First-principles data

crystal	case	functional	remark	net Bader charge on the Ga atom involved in the reaction at the transition state [e]	net Bader charge on the N atom involved in the reaction at the transition state [e]	net Bader charge on the C atom involved in the reaction at the transition state [e]	net Bader charge on the F atom involved in the reaction at the transition state [e]
bare GaN(10-10)	etch step COF2(g) → COF (on 1 Ga and 1 N) + F (on 1 Ga) (COF2 breaking its C-F bond), 0.99 nm² cell	r2SCAN+rVV10	the saddle covers only a later part of the step; charges from the smooth valence density	1.64	-1.43	2.08	-0.63